vacuum-separated HfO2 (101) slab containing 6 cation planes and constructed from the tetragonal structure (space group P42/nmc), indexed on a 3.6 × 3.6 × 5.2 Å cell, bare, doped with 1 Y for Hf and 1 interstitial H per 45 Å² cell, dopants in the outermost cation layer by LDA on r²SCAN+rVV10 geometries (remark: not checked against measurements; the doped film is only metastable) => solution energy (taking up bixbyite Y2O3 and H2O and giving off monoclinic HfO2) -2.132 eV per Y, vacuum-level offset of the doped film minus that of the undoped film (dopant-side face relative to the opposite face) -1.45 eV